First-principles data

ordered PbTe0.25Se0.75 in #221 / PBEsol0 (remark: doubtful: it includes the strain energy of another functional's geometry) / energy of mixing from PbSe and PbTe in the Fm-3m structure: 33.33 meV/atom